Simulation summary

r²SCAN gives Ba<sub>3</sub>Sr<sub>3</sub>La<sub>2</sub>In<sub>8</sub> (I4/mmm) (remark: doubtful: the cell and its end members may not have kept one structure) an energy of mixing from Sr3LaIn4 and Ba3LaIn4 in the P4/mmm structure of 3.887 meV/atom.